At the r2SCAN meta-GGA level, Ga2Te5 (space group Cc) shows a powder SHG coefficient of 206 pm/V, a maximum second-order NLO coefficient d for co-polarized fundamental and SH waves of 337 pm/V and a Miller coefficient of 0.118 pm/V.

According to r2SCAN meta-GGA, AgRuTeO6 (space group P-31c) (at 300 K) has a median group velocity vg of the heat carriers in the direction of maximum thermal conductivity of 2.1 km s⁻¹ and a median lifetime of heat-carrying phonons along the direction of highest thermal conductivity of 9.9 ps.

According to PBEsol + SOC, eta-AuSn4 (space group Ccce) has a temperature coefficient of resistance (TCR) at 300 K of 0.34 % per K, an electrical resistivity at 77 K of 6.8 uOhm cm, a 8 nm wire resistivity at 300 K along the best of three axes of 43 uOhm cm, a 300 K current-weighted mean free path of conduction electrons of 5.4 nm, a Drude relaxation time at 300 K of 5.9 fs and an electronic thermal conductivity from the Wiedemann–Franz law at 300 K of 24 W/mK.

According to r2SCAN meta-GGA, ZnHfN2 (space group I41/amd) has an enthalpy of formation of -1.11 eV/atom.

According to r2SCAN meta-GGA, Li6TeO6 (space group R-3) has an average vibrational frequency of the lithium atoms of 403 cm-1, an average vibrational frequency of the tellurium atoms of 259 cm-1 and an average vibrational frequency of the oxygen atoms of 442 cm-1.

At the HSE06 + SOC level, holes in Tl3TaS4 (space group I-43m) shows a maximum PF/τ at 300 K of 27 ×10¹⁰ W/(m K² s), a maximum PF/τ at 600 K of 42 ×10¹⁰ W/(m K² s) and a maximum PF/τ at 900 K of 48 ×10¹⁰ W/(m K² s).

At the r2SCAN + SOC level, electrons in Zr2FePtSb2 (space group I-42d) (remark: The undoped crystal's own electrons and holes change the coefficient by 10 μV/K or more up to 10¹⁸ per cm³ at 900 K, and the second set's often at heavier doping and lower temperature too. Those values hang on the gap, and on giving electrons and holes the same relaxation time. HSE06 gives these bands a gap of 1.54 eV) shows a Seebeck coefficient at 900 K and a carrier concentration of 1e+18 cm⁻³ of -467 μV K⁻¹, a Seebeck coefficient at 900 K and a carrier concentration of 1e+19 cm⁻³ of -621 μV K⁻¹, a Seebeck coefficient at 900 K and a carrier concentration of 1e+20 cm⁻³ of -431 μV K⁻¹ and a Seebeck coefficient at 900 K and a carrier concentration of 1e+21 cm⁻³ of -238 μV K⁻¹.

According to r2SCAN+rVV10, ZnSnSbAs (space group R3m) (at 300 K) has a median group velocity vg of the heat carriers in the direction of maximum thermal conductivity of 1.5 km s⁻¹ and a median lifetime of heat-carrying phonons along the direction of highest thermal conductivity of 67 ps.

At the r2SCAN meta-GGA level, GaAlN2 (space group Pmc21) (remark: signs depend on the cell's orientation) shows a piezoelectric stress constant (e15) of -0.32 C/m², a piezoelectric stress constant (e24) of -0.32 C/m², a piezoelectric stress constant (e31) of -0.50 C/m², a piezoelectric stress constant (e32) of -0.48 C/m² and a piezoelectric stress constant (e33) of 1.03 C/m².

At the r2SCAN and r2SCAN+rVV10 level, Sc(NH3)Cl3 (space group P-1) shows a largest ωLO among the polar modes of 3506 cm-1.

At the r2SCAN meta-GGA level, Cu2MgSiSeS3 (space group Cm) shows a cV(298 K) of 0.497 J/(g K).

According to r2SCAN + SOC, n-type conduction in DyCuSn (space group P63mc) (remark: The undoped crystal's own electrons and holes change the coefficient by 10 μV/K or more up to 10²¹ per cm³ at 300 K, up to 10²¹ at 600 K and up to 10²¹ at 900 K, and the second set's often at heavier doping and lower temperature too. Those values hang on the overlap, and on giving electrons and holes the same relaxation time. r2SCAN can close a real gap. In the DFT code and without spin-orbit coupling, HSE06 gives these bands no gap) has a Seebeck coefficient at 300 K and a carrier concentration of 1e+18 cm⁻³ of -13 μV K⁻¹, a Seebeck coefficient at 300 K and a carrier concentration of 1e+19 cm⁻³ of -13 μV K⁻¹, a Seebeck coefficient at 300 K and a carrier concentration of 1e+20 cm⁻³ of -14 μV K⁻¹ and a Seebeck coefficient at 300 K and a carrier concentration of 1e+21 cm⁻³ of -13 μV K⁻¹.

According to r2SCAN + SOC, p-type carriers in K2Zr(IO3)6 (space group R-3) has a Seebeck coefficient at 900 K and a carrier concentration of 1e+18 cm⁻³ of 768 μV K⁻¹, a Seebeck coefficient at 900 K and a carrier concentration of 1e+19 cm⁻³ of 570 μV K⁻¹, a Seebeck coefficient at 900 K and a carrier concentration of 1e+20 cm⁻³ of 372 μV K⁻¹ and a Seebeck coefficient at 900 K and a carrier concentration of 1e+21 cm⁻³ of 177 μV K⁻¹.

According to r2SCAN meta-GGA, Y3Pd20P6 (space group Fm-3m) has a temperature coefficient of resistance (TCR) at 300 K of 0.36 % per K, an electrical resistivity at 77 K of 13 uOhm cm, a 8 nm wire resistivity at 300 K along the best of three axes of 93 uOhm cm, a 300 K current-weighted mean free path of conduction electrons of 3.3 nm, a Drude relaxation time at 300 K of 8.5 fs and an electronic thermal conductivity from the Wiedemann–Franz law at 300 K of 11 W/mK.

At the r2SCAN+rVV10 level, AgCd2GaSe4 (space group I-42m) (at 300 K) shows a 50% thermal conductivity accumulation frequency at 100 nm grain size of 31 cm-1 and a 90% thermal conductivity accumulation frequency at 100 nm grain size of 89 cm-1.

At the r2SCAN meta-GGA level, Zr2TiNi4Sb4 (space group I-42m) shows a cV(298 K) of 0.269 J/(g K).